DFT results

BC8 silicon, +5.4% shear strain between [001] and [110]
functional: HSE12s
strain energy Es: 12.62 meV atom⁻¹
shear stress component: 4.147 GPa

AgCuIn2Te4 (space group I-42m), -2% biaxial strain in the (001) plane
functional: N12
strain energy Es: 4.377 meV atom⁻¹
⟨σ∥⟩ (tension positive): -1.060 GPa

HfSeH2 (space group R-3m), -1% biaxial strain in the (0001) plane
functional: r2SCAN+D3(BJ)
strain energy Es: 2.077 meV atom⁻¹
⟨σ∥⟩ (tension positive): -2.672 GPa

tetragonal barium peroxide, -1% uniaxial strain along [100]
functional: r2SCAN
strain energy Es: 0.609 meV atom⁻¹
σ_uniaxial (tensile > 0): -0.993 GPa

Mg2SiO4 (magnesium orthosilicate) (space group P-3m1), +2.4% uniaxial strain along [1-100], other dimensions held
functional: SevenNet-l3i5 (machine-learned potential)
strain energy Es: 2.950 meV atom⁻¹
σ_uniaxial (tensile > 0): 3.497 GPa

MgZn4O5 (space group I4/mmm), -0.75% biaxial strain in the (100) plane
functional: rigid-ion Morse (force field)
strain energy Es: 1.231 meV atom⁻¹
⟨σ∥⟩ (tension positive): -2.908 GPa

Zn4SSe3 (space group P3m1), -1% biaxial strain in the (0001) plane
functional: Stillinger-Weber (force field)
strain energy Es: 1.747 meV atom⁻¹
⟨σ∥⟩ (tension positive): -1.302 GPa

Cd3Hg2Se5 (space group R3m), -0.5% biaxial strain in the (10-10) plane
functional: PBEsol+D3(BJ)
strain energy Es: 0.240 meV atom⁻¹
⟨σ∥⟩ (tension positive): -0.294 GPa

Ga2Te5 (digallium pentatelluride) (space group I4/m), -2.4% biaxial strain in the (001) plane
functional: r2SCAN
strain energy Es: 5.230 meV atom⁻¹
⟨σ∥⟩ (tension positive): -1.097 GPa

wurtzite ZnO (space group P63mc), +4.5% shear strain between [1-100] and [11-20]
functional: Tersoff (force field)
strain energy Es: 3.267 meV atom⁻¹
shear stress component: 1.787 GPa

L12 Pd3Sn (space group Pm-3m), +1.5% biaxial strain in the (111) plane, other dimensions held
functional: LDA
strain energy Es: 9.126 meV atom⁻¹
⟨σ∥⟩ (tension positive): 6.115 GPa

In7Sn2 (space group P-31m), +0.8% biaxial strain in the (11-20) plane
functional: HSE06
strain energy Es: 0.626 meV atom⁻¹
⟨σ∥⟩ (tension positive): 0.568 GPa

Ta2O5 (tantala) (space group Pmmn), +3% uniaxial strain along [010], other dimensions held
functional: PET-OMAD-S (machine-learned potential)
remark: doubtful
strain energy Es: 13.64 meV atom⁻¹
σ_uniaxial (tensile > 0): 10.23 GPa

In5GaP4Sb2 (space group C222), -0.5% uniaxial strain along [010]
functional: MACE-MPA-0 (machine-learned potential)
strain energy Es: 0.091 meV atom⁻¹
σ_uniaxial (tensile > 0): -0.199 GPa

β-magnesium silicide, -3.6% uniaxial strain along [001]
functional: PBEsol
strain energy Es: 9.823 meV atom⁻¹
σ_uniaxial (tensile > 0): -4.145 GPa

Cs2CaI4 (space group I4/mmm), +0.8% biaxial strain in the (001) plane
functional: PET-MAD-S 1.6 (machine-learned potential)
strain energy Es: 0.565 meV atom⁻¹
⟨σ∥⟩ (tension positive): 0.214 GPa

wurtzite GaP (space group P63mc), +1.5% biaxial strain in the (11-20) plane, other dimensions held
functional: LDA
strain energy Es: 6.006 meV atom⁻¹
⟨σ∥⟩ (tension positive): 3.144 GPa

SrCuTeF (space group P4/nmm), -2.4% uniaxial strain along [100]
functional: CHGNet 0.3.0 (machine-learned potential)
strain energy Es: 1.678 meV atom⁻¹
σ_uniaxial (tensile > 0): -1.054 GPa

hexagonal lanthana (space group P-3m1), +0.75% uniaxial strain along [1-100]
functional: LDA
strain energy Es: 0.274 meV atom⁻¹
σ_uniaxial (tensile > 0): 0.800 GPa

CuAu-ordered copper aluminium diselenide (space group P-4m2), +1.6% uniaxial strain along [110]
functional: r2SCAN+D3(BJ)
strain energy Es: 0.622 meV atom⁻¹
σ_uniaxial (tensile > 0): 0.591 GPa

Sn3Ge5 (space group P-4m2), +1.5% biaxial strain in the (110) plane
functional: GFN1-xTB (tight binding)
strain energy Es: 3.104 meV atom⁻¹
⟨σ∥⟩ (tension positive): 1.200 GPa

SnSi2Ge3 (space group I-4m2), +2% uniaxial strain along [001]
functional: r2SCAN-L
strain energy Es: 0.565 meV atom⁻¹
σ_uniaxial (tensile > 0): 1.949 GPa

Sn2ZrF8 (space group C2/m), -1.2% biaxial strain in the (001) plane
functional: rVV10
strain energy Es: 0.922 meV atom⁻¹
⟨σ∥⟩ (tension positive): -0.698 GPa

orthorhombic perovskite potassium niobium oxide, -1.6% biaxial strain in the (010) plane
functional: PET-OMat-S+D3(BJ) (machine-learned potential)
strain energy Es: 6.749 meV atom⁻¹
⟨σ∥⟩ (tension positive): -5.188 GPa

GaAlAsSb (space group R3m), -3% biaxial strain in the (0001) plane, other dimensions held
functional: optB88-vdW
strain energy Es: 20.87 meV atom⁻¹
⟨σ∥⟩ (tension positive): -4.378 GPa

GaAl3BP5 (space group R3m), -2% biaxial strain in the (0001) plane
functional: PET-OMat-S+D3(BJ) (machine-learned potential)
strain energy Es: 9.274 meV atom⁻¹
⟨σ∥⟩ (tension positive): -4.069 GPa

CaFe2O4-type strontium indate, +2.4% uniaxial strain along [001]
functional: r2SCAN+rVV10
strain energy Es: 4.373 meV atom⁻¹
σ_uniaxial (tensile > 0): 4.492 GPa

MgZnO2 (space group R3m), -1% biaxial strain in the (0001) plane
functional: PET-OMAD-S (machine-learned potential)
strain energy Es: 1.810 meV atom⁻¹
⟨σ∥⟩ (tension positive): -2.465 GPa

SnPbGe3Si3 (space group Pm), -1.6% biaxial strain in the (001) plane
functional: PBEsol
strain energy Es: 5.619 meV atom⁻¹
⟨σ∥⟩ (tension positive): -2.325 GPa

full-Heusler Ba2AuSb, +4.5% biaxial strain in the (001) plane
functional: PET-OMat-S+D3(BJ) (machine-learned potential)
strain energy Es: 29.64 meV atom⁻¹
⟨σ∥⟩ (tension positive): 2.958 GPa

n = 2 Ruddlesden–Popper Sr3Ti2O7, +2.25% shear strain between [100] and [001]
functional: rigid-ion Morse (force field)
strain energy Es: 1.297 meV atom⁻¹
shear stress component: 1.405 GPa

chalcopyrite cadmium tin arsenide, +1.6% biaxial strain in the (110) plane, other dimensions held
functional: HSE06
strain energy Es: 5.388 meV atom⁻¹
⟨σ∥⟩ (tension positive): 1.969 GPa